## wurtzite AlP [P63mc]
HSE06+D3(BJ) results
calculated VBM–CBM gap: 2.7 eV
experimental value: AlP (F-43m): band gap 2.45 eV (300 K)